Calculated properties

An O atom (bonded to 3 In and 1 Zn at 2.11 to 2.32 Å) in a-InGaZnO (In:Ga:Zn = 3:2:1) (quenched structure 3, no defects) was studied in r²SCAN with semicore states (remark: such values missed their lab check; a learned potential made the glass), where its ¹⁷O quadrupolar coupling constant C_Q equals -3.22 MHz.